zinc blende Si$_{0.5}$Ge$_{0.5}$, Sn replacing Ge next to H at an interstitial site, an ordered alloy, charge -1, C3v symmetry, local vibrational mode: the highest of 4, mainly a stretch of Si-H; HSE06 at r²SCAN's lattice (remark: the cell may be too small; rough, as the stretch pulls hard on its neighbours); ω$_{harm}$ (64-site cell, 1 k-point) 1496 cm-1
wurtzite ZnO (P63mc), S on O's site next to interstitial H, charge +1, Cs symmetry, local vibrational mode: the 3rd highest of 4 found about its light atoms, a bend or wag of H across its bond to O; DFT (r2SCAN) (remark: further local modes may be missing); change in harmonic vibrational frequency on ¹⁸O labelling of one ¹⁶O lying 0.98 Å from the H of the defect -4.7 cm-1
single Cu adatom at an Ta-substituted A-type step of Cu(111), with every second edge atom replaced by Ta; transition-state theory on r²SCAN+rVV10 (remark: this method missed its lab check on barriers; the added element's arrangement is assumed); step-edge diffusion hop rate per path along the lower side of the step at 25 °C 730000 s⁻¹; step-edge diffusion hop rate per path along the lower side of the step at 100 °C 1.6e+07 s⁻¹; step-edge diffusion hop rate per path along the lower side of the step at 250 °C 5.5e+08 s⁻¹; step-edge diffusion hop rate per path along the lower side of the step at 400 °C 3.9e+09 s⁻¹
bare Ru(0001), reaction HCOOH → O2CH* + H* (by O-H scission), 1.01 nm² cell, gas at 10 Pa; transition-state theory on r²SCAN+rVV10 (remark: this method missed its lab check on sticking probabilities; with estimated vibrations); Arrhenius activation energy E$_{a}$ with the adsorbed state as initial state, T = 250 °C 0.18 eV; log10 of the prefactor of the reaction from the adsorbed state in s⁻¹ at 250 °C 13.4; lg(k/s⁻¹) for the reaction starting from the adsorbed state, 250 °C 11.7; log10 of the reverse rate constant in s⁻¹ at 250 °C 0.5; log10 γ (γ = reaction probability per collision) at 250 °C 0.0
Mo(NH$_{2}$)F$_{2}$* → Mo(NH)F$_{2}$* + H* on the Mo/N-terminated β-Mo$_{2}$N(001) surface; optB88-vdW//rev-vdW-DF2 (remark: this method puts whole depositions too far uphill); ΔE$_{rxn}$ (species adsorbed separately) -0.06 eV
gaseous SiMe2(OH)2, name: dihydroxydimethylsilane; binary-encounter-Bethe (BEB) theory on Hartree-Fock orbitals with an ωB97M-V threshold (remark: not checked against measurements); ionization rate constant K$_{iz}$ for Maxwellian electrons at T$_{e}$ = 2 eV 1.3e-16 m³/s; ionization rate constant K$_{iz}$ for Maxwellian electrons at T$_{e}$ = 3 eV 1.4e-15 m³/s; ionization rate constant K$_{iz}$ for Maxwellian electrons at T$_{e}$ = 5 eV 1.1e-14 m³/s; ionization rate constant K$_{iz}$ for Maxwellian electrons at T$_{e}$ = 10 eV 6.9e-14 m³/s
silylation channel of the gas-phase GeH$_{4}$ + SiH$_{4}$ reaction leading to GeH$_{3}$SiH$_{3}$ + H$_{2}$; r²SCAN-D4//ωB97X-D3(BJ) (remark: not checked against measurements); enthalpy barrier at 298 K with respect to the free reactants on the singlet potential energy surface 266.6 kJ mol⁻¹
the MnP-type NiSi(010) / 3.5 N atoms per nm² / MnP-type NiSi(010) junction, listed from the bottom up, close-packed rows parallel; r²SCAN + Landauer transport (remark: this method missed its lab check on sharp joins of pure metals; an idealized interface); area-specific resistance 1.31 fΩ m²; mean reflection coefficient for electrons 42.1 %; area-normalised Landauer conductance, G/A 0.3226 ×10¹⁵ S/m²
thermal ALD of TiSi2 on Si-terminated C54-TiSi2(111) from TiCpCl3, then Si2Cl6, then H2, doses: 10 Pa for 2 s then 100 Pa for 10 s then 100 Pa for 10 s, with 5 s purges; a mean-field microkinetic model on r²SCAN+rVV10//rev-vdW-DF2 (worse than guessing on published processes) (remark: this model missed its lab check; the model has no sink for the precursor's carbon, so any that stays limits growth; saturation is unsure, as dense layers rebuild the surface; no growth of TiSi2; that may be false, as this functional puts deposition too far uphill); net Si deposition per ALD cycle at 100 °C 0.00 atoms/nm²; net Ti deposition per ALD cycle at 100 °C 0.00 atoms/nm²
Hf$_{0.5}$Zr$_{0.5}$O$_{2}$:Lu (18.8 cat%) in the monoclinic P21/c phase with compensating V_O on 4.69% of sites, unstressed, disorder represented by a single Hf$_{13}$Zr$_{13}$Lu$_{6}$O$_{61}$ quasirandom cell; HSE06 on r²SCAN+rVV10 geometries (remark: not checked against measurements; the polar phase is strongly distorted; the monoclinic phase is strongly distorted); relative energy with respect to the ferroelectric Pca2_1 phase -41.8 meV per formula unit
4H-silicon carbide (P6$_{3}$mc, no. 186), F replacing C next to N replacing C, lowest-energy structure taken separately for each charge; hybrid DFT (HSE06) (remark: the pair may not be bound; not checked against measurements); Ω$_{rel}$ for q = +2 with E$_{F}$ at the valence-band maximum 1.5 Å3; relaxation volume in charge state +2 with the Fermi level at the conduction band minimum 2.3 Å3; strain derivative of the defect formation energy, dE_f/dε, for biaxial tension in the (001) plane, q = +2, E$_{F}$ at the VBM -49 meV/%; rate of change of the formation energy with uniaxial-stress tensile strain along [100], q = +2, Fermi energy at the valence band edge, lowest value over orientations -88 meV/%; max ∂E$_{form}$/∂ε for [100] uniaxial stress, tension positive, maximum taken over orientations, charge state q = +2, ε$_{F}$ = VBM 103 meV/%
the gas-phase ion-pair formation e⁻ + HfF(NMe2)2 → Hf(NMe2)2⁺ + F⁻ + e⁻; r²SCAN-D4//ωB97X-D3(BJ) (remark: not checked against measurements); reaction threshold energy from thermochemistry at 0 K 9.28 eV